- In4NP2As (space group #25): DFT-r2SCAN density of states within about 0.4 eV of the Fermi energy 0.032 states/eV per atom
- Mg4Sc5Ni (space group #123), Cd at the Mg position (CdMg) (site 1 of 2), 12.5% Cd: MS-B86bl density of states within about 0.4 eV of the Fermi energy 0.870 states/eV per atom
- Ga2Al2N3As (space group #1), Si at the As position (SiAs) (next to 1 Al and 3 Ga), 1 in 4: r2SCAN+D3(BJ)-ATM density of states within about 0.4 eV of the Fermi energy 0.044 states/eV per atom
- Co4NiCu (space group R3): BLYP density of states within about 0.4 eV of the Fermi energy 1.096 states/eV per atom, DOS spin polarization near EF -67.40 %, maximum local spin moment 1.625 μ_B
- AgTlS2 (space group C2/m): DFT-PBEsol density of states within about 0.4 eV of the Fermi energy 0.461 states/eV per atom, modulus of rigidity (Hill average) 20.46 GPa, polycrystalline Young's modulus (Hill) 56.44 GPa, polycrystalline Poisson's ratio ν (Hill average) 0.379, aggregate compressional wave velocity VP 3.661 km/s, transverse sound velocity vt of the polycrystalline aggregate 1.614 km/s
- RhCu8 (space group #139): DFT-HSE06 density of states within about 0.4 eV of the Fermi energy 0.285 states/eV per atom
- Hf3TaNb3C7 (space group #8), neutral C vacancy defect (VC) (site 5 of 7), 42-atom cell: N12 density of states within about 0.4 eV of the Fermi energy 0.279 states/eV per atom
- Sr2CaPt8Pd (space group C2/m), neutral Pt vacancy (6-fold site), 36-atom cell: DFT-r2SCAN density of states within about 0.4 eV of the Fermi energy 0.556 states/eV per atom